Computed values

At the HSE06 ΔSCF on r2SCAN+rVV10 geometries level, a C atom (bonded to 2 N, and to Si of the surface) of intact adsorbed 1,3-dimethylimidazol-2-ylidene on dehydrated a-SiO2 surface carrying free OH groups (1.4 per nm²) alongside strained, exposed Si atoms (surface concentration Γ = 0.69 nm⁻²) (remark: not checked against measurements; one small patch, and a learned potential made the glass; the surface is metastable, as it has a lower form) shows a core-level C 1s binding-energy shift (relative to C bonded to 2 N in gaseous IMe) of 2.34 eV.